Formula	Space group	Case	Functional	Remark	Result
V4Au5	#139	-	PET-MAD-S 1.6 (machine-learned potential)	without LO-TO splitting	highest zone-center phonon frequency 291 cm⁻¹
Cs4Cr2S5	#8	-	PBEsol	-	volume 38.6 Å³ per atom
GeAs2S2Te2	#44	under 2 GPa pressure	PET-MAD-S 1.6 (machine-learned potential)	-	volume 24.1 Å³ per atom
B2NSb	#12	-	r²SCAN+rVV10	-	lattice constant a 14.16 Å; lattice constant b 2.737 Å; lattice constant c 5.664 Å; β of the conventional cell 109.9 °